At the r²SCAN+rVV10 level, vacancy-ordered double perovskite Cs2TcCl6 (space group Fm-3m) shows a largest atomic moment of 2.07 μB, a magnetisation of 0.00 T and a lead of parallel spins over the best other order of -5 meV per magnetic atom.
According to DFT-r2SCAN, Ca2MnRuGe2 (space group P4/nmm) has a largest atomic moment of 3.94 μB, a magnetisation of 0.00 T, a size of the spin polarisation at Fermi level of 0.0 % and a lead of parallel spins over the best other order of -317 meV per magnetic atom.
At the DFT-r2SCAN level, LaMnCoSi2 (space group I-4m2) shows a largest atomic moment of 3.26 μB, a magnetisation of 0.00 T and a size of the spin polarisation at Fermi level of 0.0 %.
According to DFT-PBE, CuSiO3 (space group Pmma) has a largest atomic moment of 0.62 μB, a magnetisation of 0.00 T and a lead of parallel spins over the best other order of -28 meV per magnetic atom.